[HSE06-D3(BJ)//r2SCAN+rVV10] MnCl2(10-14), reaction Mn(NMe2)* + Cl* + HNMe2(g) → Mn(NMe2)2* + HCl(g) at a top Mn atom (originally bonded to 5 Cl), 1.58 nm² cell (remark: not checked against measurements): reaction energy of the ligand's uptake = 1.24 eV
[r2SCAN with a full core hole] amorphous oxide with a metal composition of In:Ga:Zn = 3:1:1, O atom (neighbours Ga at 1.86 Å (which has 4 O), In at 2.06 Å (4 O), In at 2.18 Å (6 O)), sample 5, generated by quenching, no defect introduced, smeared by 1 eV, energy axis anchored to the peak position measured for ZnO (remark: such values missed their lab check; a learned potential made the glass): photon energy at which the O K-edge absorption cross section first reaches 0.25 Mb = 531.65 eV, normalized first moment of the O K-edge XAS spectrum over 528–548 eV = 538.21 eV, position of the 1st of 2 absorption peaks at the O K edge = 535.2 eV, E_peak (O K-edge XAS, 2nd of 2 peaks) = 537.3 eV
[r2SCAN ΔSCF on r2SCAN+rVV10 geometries] amorphous InGaZnO₄ with a surface OH density of 6.9 nm⁻², surface Ga atom (bonded to 3 O, and to N of the adsorbate; 1.3 Å below the adsorbate-free surface's top heavy atom) beside the adsorbed product of the step O-Sn(NMe2)3* + H2O → O-Sn(NMe2)2(OH)* + HNMe2 (earlier: Sn(NMe2)4 binds at O-H and loses NMe2 as HNMe2), adsorbed at an areal density of 0.86/nm² (remark: its lab check passed, but had no case like this; one small patch, and a learned potential made the glass; the surface is metastable, as it has a lower form; the product may have lower forms): XPS chemical shift of Ga 2p3/2 from the substrate component = 0.32 eV, Ga 2p3/2 XPS shift due to initial-state effects, measured from the substrate's own peak = 0.13 eV, final-state term of ΔE_B(Ga 2p3/2) relative to the substrate peak = 0.19 eV
[CCSD(T)//ωB97X-D3(BJ)] dissociative electron ionisation of an isolated CoI(CO)₃ molecule into CoI(CO)₂⁺, neutral CO and 2 outgoing electrons (remark: not checked against measurements; some of this molecule's thresholds have a large triples correction; a ground state's spin is unsure): minimum energy thermochemically required for the reaction at 0 K = 9.60 eV
[r2SCAN+rVV10] amorphous phase of CaMgSi₂O₆, one triplet O2 molecule, at the top of the barrier in one periodic cell's bottleneck, closest contact 2.16 Å between O of the gas and Mg of the glass, opening centred 1.91 Å from the nearest atom of the undisturbed structure (remark: a learned potential made the glass; bonds of the glass change; the search can miss sites where the gas takes an electron or reacts; what the saddle joins is unconfirmed; one of the path's saddles is unconfirmed, so the barrier may be too low; the top is approximate, as no saddle converged): highest harmonic normal-mode frequency of the gas species with the glass network fixed = 1480 cm-1, guest harm. vib. freq. (2nd highest, glass fixed) = 310 cm-1, 3rd highest harmonic frequency from the guest-only partial Hessian = 280 cm-1, 4th highest harmonic frequency of the guest (host atoms fixed) = 260 cm-1, 5th highest harmonic frequency of the guest (host atoms fixed) = 160 cm-1
[LDA] bilayer of α-In2Se3-type Al2Te3 (fourfold side up) on α-In2Se3-type Al2Te3 (fourfold side down) in AbBcA BcAaB stacking, atomic planes listed from the bottom, A/B/C for anions and a/b/c for cations (remark: not checked against measurements): interlayer gap Δz between the interfacial atomic planes = 3.185 angstrom, ω_shear (rigid layers) = 14.6 cm-1, interlayer breathing mode of rigid layers = 21.8 cm-1
[LAK on r2SCAN geometries] amorphous oxide with a metal composition of In:Ga:Zn = 2:3:1, O atom (bonded to 2 In, 1 Ga and 1 Zn; 3.45 Å from the defect) at an O vacancy holding one H (charge +1; as H on metal; the missing O was bonded to 2 In and 2 Ga; nearest metals In at 2.1 Å, Ga at 2.2 Å, Ga at 2.4 Å, In at 2.5 Å and Zn at 2.9 Å) (remark: such values missed their lab check; a learned potential made the glass): ¹⁷O quadrupole coupling constant (C_Q) = -1.99 MHz
[RPBE on r2SCAN geometries] cubic RuAl [Pm3̄m], vacancy-assisted Bi migration, Ru-site substitutional–vacancy pair, vacancy also on the Ru site (remark: the same calculation in r2SCAN missed its lab check; may not be converged with the cell's size; an upper bound): diffusion activation energy at constant vacancy concentration = 2.00 eV
[r2SCAN ΔSCF on r2SCAN+rVV10 geometries] clean β-Si₃N₄(101̄0) surface, C atom (in C2H6N; bonded to 3 H and N; one of 2 alike) of reacted Hf(NMe2)4 (split into C6H17HfN3 (on N and Si), H (on N) and C2H6N (on Si)), adsorbed at an areal density of 0.76/nm² (remark: its lab check passed, but had no case like this; other products may be lower): C 1s binding energy (referenced to the vacuum level of the adsorbate-free surface, calibrated to one measured line) = 291.55 eV
[LAK on r2SCAN geometries] amorphous In-Ga-Zn oxide (In:Ga:Zn = 4:1:1), O atom (bonded to 3 In and 1 Ga; 3.12 Å from the defect) at an O vacancy holding one H (charge +1; as H on metal; the missing O was bonded to 3 In; nearest metals In at 2.1 Å, In at 2.3 Å, In at 2.5 Å, In at 3.1 Å and In at 3.2 Å) (remark: such values missed their lab check; a learned potential made the glass; the sign means little, as η is near 1): ¹⁷O quadrupole coupling constant (C_Q) = -1.84 MHz
[r2SCAN] amorphous Ga-Zn oxide (Ga:Zn = 1:2), Ga atom (bonded to 4 O at 1.82 to 1.86 Å) (the lower in coupling of 2 such), defect-free, quenched sample 7 (remark: such values missed their lab check; a learned potential made the glass): nuclear quadrupole coupling constant C_Q of ⁷¹Ga = 8.9 MHz, asymmetry parameter η of the electric field gradient tensor = 0.58
[HSE06] alpha-Al₂O₃ [R3̄c], complex of Ge replacing Al and Mg replacing Al, charge +1, spin 1/2, about C1 symmetry, nucleus: O with 3 Al at 1.85 to 2.22 Å and 1 Mg at 2.01 Å, with the most spin (remark: HSE06, which gave the structure, may spread the hole too far): l = 1 component of the spin population in the atom's PAW sphere = 0.564 electrons
[finite-field PBEsol] Si(100)-(2×1):H,NH₂ (one of each per dimer, NH₂ at the same end of every dimer in a row), those unreacted Si-H bonds that were held in place (2 per cell) around the step N-H* + MoO2Cl2 → N-MoO2Cl* + HCl, supercell cross-section 1.2 nm² (remark: not checked against measurements; the product may have lower forms; each bond is taken as a local mode): integrated molar absorption coefficient summed over their IR stretching bands (after the step, field normal to the surface) = 19 km/mol
[HSE06+D3(BJ)//r2SCAN+rVV10] Co_6/TiO₂(110) (rutile, clean surface), best structure from the search, no reaction with the substrate (remark: the same calculation in r2SCAN+rVV10 missed its lab check; another search's cluster is lower in this method; the program warned about an electronic state; depends on the slab's thickness): binding energy per atom relative to free atoms (positive = bound) = 2.50 eV
[RPBE on r2SCAN geometries] interstitial Zn in amorphous TaB₂, relaxation started from the biggest holes in the network, averaged over sites (remark: not checked against measurements; a learned potential made the glass): solution energy relative to bulk Zn = 1.39 eV
[rev-vdW-DF2//r2SCAN+rVV10] otherwise Cl-covered Ge(001)-2×1, reaction CH3* + H* → CH4(g) (recombinative desorption) at the two atoms of one dimer (Ge-CH3 and Ge-H), 2.56 nm² cell (remark: r2SCAN+rVV10 missed its lab check on barriers): activation barrier from the start of the path = 2.09 eV, reverse reaction barrier relative to the adsorbed product state = 1.54 eV
[HSE06 on r2SCAN geometries] amorphous In-Ga-Zn oxide (In:Ga:Zn = 3:2:1), O atom (bonded to 1 In, 1 Ga and 2 Zn at 1.90 to 2.24 Å), defect-free, quenched sample 4 (remark: such values missed their lab check; a learned potential made the glass): ¹⁷O quadrupole coupling constant (C_Q) = 2.52 MHz
[binary-encounter-Bethe (BEB) theory on G0W0 levels//ωB97X-D3(BJ)] gaseous InCl(PH3), name: chloro(phosphine)indium (remark: not checked against measurements): total EI cross section (10 eV) = 0.225 Å², total EI cross section (12 eV) = 1.30 Å², total EI cross section (15 eV) = 3.42 Å², total EI cross section (20 eV) = 6.71 Å², total EI cross section (30 eV) = 10.7 Å², total EI cross section (50 eV) = 13.4 Å²
[r2SCAN] CuAu-I ordered InGaAs2 [P-4m2], Re on Ga's site, In and Ga in alternate (001) planes (the real alloy is mostly random), charge 0: average net Bader charge of 4 arsenic atoms at a distance of 2.4 Å from the defect centre = -0.57 e, average net Bader charge of 4 gallium atoms at a distance of 4.1 Å from the defect centre = 0.66 e, average net Bader charge of 7 indium atoms at a distance of 4.2 Å from the defect centre = 0.69 e
[rev-vdW-DF2] the reaction MoO2I2* → MoO2I* + I* on Mo(321) precovered with 10.8 H per nm², 1.11 nm² cell (remark: the layer rearranges into a higher form than its reference, and a lower one may exist): length of the breaking Mo-I bond in the transition state = 3.27 angstrom, imaginary frequency of the transition state (magnitude, rigid slab) = 35 cm-1, Bader charge on the adsorbate in the transition state (net) = -2.06 e, ZPE difference between transition state and initial state = -0.01 eV
[HSE06] F-decorated O vacancy near the interface of amorphous HfO₂ on amorphous SiO₂, depth in a-SiO₂ = 5.5 Å, relative to interface 1 (remark: one site in one model; a metastable level; this method missed its lab check): defect level (+1/0) above E_V of a-HfO₂ = 4.52 eV, defect level (0/-1) above E_V of a-HfO₂ = 3.63 eV
[transition-state theory on PBEsol with r2SCAN+rVV10's prefactor] single Pt adatom at a close-packed step on vicinal Au(100) (remark: the same calculation in r2SCAN+rVV10 missed its lab check on barriers; the adatom is metastable, as it's lower once it enters or rearranges the surface): per-path rate constant for interlayer hopping down the step at 25 °C = 2e-14 s⁻¹, per-path rate constant for interlayer hopping down the step at 100 °C = 3.6e-09 s⁻¹, per-path rate constant for interlayer hopping down the step at 250 °C = 0.0034 s⁻¹, per-path rate constant for interlayer hopping down the step at 400 °C = 6.9 s⁻¹
[r2SCAN+rVV10//rev-vdW-DF2] the reaction TiCpCl3* → TiCpCl2* + Cl* on Al-terminated γ-TiAl(110) precovered with 3.7 CH3CH(CH2)CH3 per nm², 1.37 nm² cell (remark: the same calculation in rev-vdW-DF2 missed its lab check on clean surfaces' barriers; the surface itself rearranges; the barrier may be too high, as the path starts above the reactants' lowest state; the energy of spin polarization is rev-vdW-DF2's; the layer rearranges into a higher form than its reference, and a lower one may exist; may include a further rebuilding of the surface; the slab's lower magnetic state isn't used): activation barrier relative to the adsorbed reactant = 0.71 eV
[HSE06] HfZrO₄ [Pc], complex of Mg replacing Hf and Ta replacing Hf, polar orthorhombic phase, alternating Hf/Zr (001) layers, charge state -2, S = 1/2, approximately C1 symmetry: integrated spin density summed over all Hf sites = 0.01 electrons, integrated spin density summed over all Mg sites = 0.00 electrons, integrated spin density summed over all O sites = 0.23 electrons, integrated spin density summed over all Ta sites = 0.69 electrons, integrated spin density summed over all Zr sites = 0.07 electrons